DFT results

Task: estimate the PW91 result for an isolated sheet of NbS3TeW (remark: doubtful: it includes the strain energy of another functional's geometry).
Answer: ΔE_mix vs. isostructural 2D NbWS4 and 2D NbWTe4 17.83 meV per atom

Q: What does PW91 give for an isolated sheet of NbS2Te2W (remark: doubtful: it includes the strain energy of another functional's geometry)?
A: The ΔE_mix vs. isostructural 2D NbWS4 and 2D NbWTe4 is -6.596 meV per atom.